When trigonal SnS$_{2}$ (0001) contacted by orthorhombic Ag$_{3}$Sn (021) is calculated with r²SCAN+rVV10 with HSE06 band edges (remark: this method failed a lab check: a barrier's change between two metals on one substrate), the electron Schottky barrier is 0.24 eV and the hole Schottky barrier is 2.04 eV. We ran r²SCAN+rVV10 on I41/amd YSi2(001) on Fm-3m CaTe(100) and found that its closest atomic contact across the interface is 3.02 Å and its potential step due to the interface dipole is 0.58 eV. When an a-Ga$_{0.6}$Al$_{0.4}$O$_{1.5}$ gate dielectric on GaN is calculated with dielectric-dependent PBE0 (remark: a learned potential made the glass), the theoretical band gap of the dielectric is 5.383 eV. When tetragonal AlGaAs$_{2}$ (112) [zincblende (110)] on top of tetragonal CdSnP$_{2}$ (110), coincidence cell 3 is calculated with r²SCAN+rVV10 with HSE06 band edges (remark: not checked against measurements), the valence-band edge of AlGaAs$_{2}$ above that of CdSnP$_{2}$ is 0.05 eV and the conduction-band edge of AlGaAs$_{2}$ above that of CdSnP$_{2}$ is 0.60 eV. When ScIn$_{3}$/6H-SiC (000-1) is calculated with r²SCAN with HSE06 band edges (remark: this method failed its lab check), the electron Schottky barrier is 1.13 eV and the hole Schottky barrier is 1.78 eV. When I-42m Zr3GeO8(101) on Fm-3m Al(111), which rearranged is calculated with r²SCAN+rVV10 (remark: this method missed its lab check), the bulk static ε$_{zz}$ of the film material (z along the film normal) is 24.4 and the bulk ε$_{∞}$ of the film material along the surface normal is 4.86. We ran DFT-r2SCAN on α-FeSi$_{2}$/GaSb (100) and found that its interfacial energy σ is 1.75 J/m². We ran HSE06 + SOC on Zn$_{0.1875}$Mg$_{0.8125}$S/GaP, strained to Al$_{0.875}$Ga$_{0.125}$P (110) (remark: this method failed a lab check: barrier for electrons) and found that its conduction-band edge of GaP above that of Zn$_{0.1875}$Mg$_{0.8125}$S is -0.181 eV. When a Mo (110) coating on rock salt-structured NaCl (110) is calculated with r²SCAN+rVV10, the interfacial distance is 2.38 Å. We ran DFT-r2SCAN on an a-Zn$_{0.6}$Dy$_{0.4}$O$_{0.87}$N$_{0.22}$ gate dielectric on Ge (remark: a learned potential made the glass; this method failed its lab check) and found that its insulator density is 6.909 g cm⁻³ and its insulator's high-frequency relative permittivity ε$_{∞}$ is 4.471. We ran r²SCAN+rVV10 on I222 Ag2BaSnSe4(010) on F-43m InAs(111)A and found that its work of separation is 0.84 J/m², its closest atomic contact across the interface is 2.50 Å and its potential step due to the interface dipole is 0.46 eV. We ran DFT-HSE06 on Ti(0001)/4H-SiC(0001) contact with an interfacial Cl interstitial (3.05×10¹⁴ per cm²) (remark: the cell has a built-in field; a lone dopant may differ; an idealized interface; the same calculation in r2SCAN failed its lab check on Si and Ge) and found that its electron Schottky barrier height is 1.07 eV and its Φ$_{Bp}$ is 2.07 eV. When Hf$_{3}$Rh$_{5}$/In$_{2}$AsP (001) is calculated with r²SCAN with HSE06 band edges (remark: this method failed its lab check), the electron Schottky barrier is -0.06 eV and the hole Schottky barrier is 0.81 eV. We ran r²SCAN+rVV10 with HSE06 band edges on P-4m2 Ga2AsP(112) [zincblende (110)] on F-43m BP(110) and found that its valence-band edge of Ga$_{2}$AsP above that of BP is -0.03 eV and its conduction-band edge of Ga$_{2}$AsP above that of BP is -0.22 eV. When an a-Si$_{0.9}$Mg$_{0.1}$O$_{1.9}$ gate dielectric on GaN is calculated with r²SCAN with hybrid band edges (remark: a learned potential made the glass), the valence-band offset ΔE$_{v}$ (barrier for holes from GaN into Si$_{0.9}$Mg$_{0.1}$O$_{1.9}$) is 1.845 eV. We ran r²SCAN+rVV10 on cubic Cu (100) with a monoclinic HfZrO$_{4}$ (001) overlayer (remark: an idealized interface; this method failed its lab check) and found that its ion-relaxed inverse interfacial capacitance C$_{i}$⁻¹ is 0.9 m²/F and its added EOT (electronic + ionic response) is 0.3 Å. We ran r²SCAN+rVV10 with HSE06 band edges on rhombohedral RbLaS2 (10-14) with a tetragonal AlInP2 (100) [zincblende (110)] overlayer and found that its valence-band edge of AlInP$_{2}$ above that of RbLaS$_{2}$ is 0.82 eV and its conduction-band edge of AlInP$_{2}$ above that of RbLaS$_{2}$ is -0.42 eV. When β-Al$_{0.5}$Ga$_{1.5}$O$_{3}$/β-Al$_{1.25}$In$_{0.25}$Ga$_{0.5}$O$_{3}$, strained to β-Al$_{0.5}$Ga$_{1.5}$O$_{3}$ (001) is calculated with a dielectric-dependent hybrid + SOC (remark: this method failed a lab check: barrier for holes), the valence-band edge of β-Al$_{0.5}$Ga$_{1.5}$O$_{3}$ above that of β-Al$_{1.25}$In$_{0.25}$Ga$_{0.5}$O$_{3}$ is 0.177 eV. When orthorhombic Ge$_{2}$ON$_{2}$ (110) on top of orthorhombic SiSe$_{2}$ (100) is calculated with r²SCAN+rVV10 with HSE06 band edges, the valence-band edge of Ge$_{2}$ON$_{2}$ above that of SiSe$_{2}$ is -0.72 eV and the conduction-band edge of Ge$_{2}$ON$_{2}$ above that of SiSe$_{2}$ is 1.08 eV. When AgMg(110) on ZrO2(210) (polar orthorhombic hafnia structure) is calculated with r²SCAN+rVV10 (remark: this method failed a lab check: a work of adhesion's change between two substrates), the work of separation is 1.37 J/m², the W$_{ad}$ (capped at 2γ_metal) is 1.37 J/m² and the wetting angle is 75 deg. When an a-Hf$_{0.7}$Al$_{0.3}$O$_{1.85}$ gate dielectric on GaAs is calculated with dielectric-dependent PBE0 (remark: a learned potential made the glass; this method failed its lab check), the theoretical band gap of the dielectric is 6.377 eV. We ran r²SCAN+rVV10 with HSE06 band edges on GeS monolayer/IrO$_{2}$ (110) (remark: the sheet didn't stay whole; this method failed a lab check: a barrier's change between two contacts, against spectra) and found that its electron Schottky barrier is 1.488 eV and its hole Schottky barrier is 0.911 eV. When a Ni (001) coating on scheelite-structured BaWO$_{4}$ (001) is calculated with r²SCAN+rVV10, the interfacial distance is 1.66 Å. When an a-Sr$_{0.6}$Sm$_{0.4}$O$_{1.2}$ gate dielectric on GaN is calculated with r²SCAN with hybrid band edges (remark: a learned potential made the glass; this method failed a lab check: barrier for electrons; 4f levels left out), the conduction-band offset ΔE$_{c}$ (Sr$_{0.6}$Sm$_{0.4}$O$_{1.2}$ minus GaN) is 1.144 eV. We ran r²SCAN+rVV10 on P63/mmc Cr2AlC(0001) on P-3m1 La2O3(0001) and found that its closest atomic contact across the interface is 2.03 Å and its potential step due to the interface dipole is 2.26 eV. When the a-SiO$_{2}$–Hf$_{3}$Zr interface is calculated with DFT-r2SCAN (remark: a learned potential made the glass), the eWF is 3.770 eV, the work function of the separated electrode is 3.429 eV and the unrelaxed interfacial separation energy per unit area is 3.833 J/m². We ran r²SCAN with HSE06 band edges on the a-HfO$_{2}$–Zr$_{3}$Ti interface (remark: a learned potential made the glass; doubtful) and found that its hole Schottky barrier is 4.311 eV. We ran r²SCAN+rVV10 with dielectric-dependent hybrid r²SCAN band edges on tetragonal CdSnAs$_{2}$ (100) on top of tetragonal CdZnTe$_{2}$ (001) [zincblende (100)], coincidence cell 3 (remark: not checked against measurements) and found that its valence-band edge of CdSnAs$_{2}$ above that of CdZnTe$_{2}$ is 0.57 eV and its conduction-band edge of CdSnAs$_{2}$ above that of CdZnTe$_{2}$ is -1.05 eV. We ran r²SCAN+rVV10 with HSE06 band edges on trigonal TiS$_{2}$ (0001) on top of hexagonal BaTiSi$_{3}$O$_{9}$ (0001) and found that its valence-band edge of TiS$_{2}$ above that of BaTiSi$_{3}$O$_{9}$ is 3.54 eV and its conduction-band edge of TiS$_{2}$ above that of BaTiSi$_{3}$O$_{9}$ is -0.91 eV. When tetragonal AgLaOS (001) with a hexagonal LiO (10-12) overlayer is calculated with r²SCAN+rVV10, the work of separation is 0.97 J/m², the closest atomic contact across the interface is 2.30 Å and the potential step due to the interface dipole is -1.15 eV. We ran a dielectric-dependent hybrid + SOC on LaAlO$_{3}$/CaSn$_{0.75}$Ge$_{0.25}$O$_{3}$, strained to LaAlO$_{3}$ (001) and found that its valence-band edge of LaAlO$_{3}$ above that of CaSn$_{0.75}$Ge$_{0.25}$O$_{3}$ is 0.440 eV, its theoretical E$_{g}$(LaAlO$_{3}$) is 5.680 eV and its theoretical E$_{g}$(CaSn$_{0.75}$Ge$_{0.25}$O$_{3}$) is 5.174 eV. We ran DFT-r2SCAN on Mo$_{3}$S$_{4}$/Si (100) and found that its interfacial energy σ is 0.87 J/m².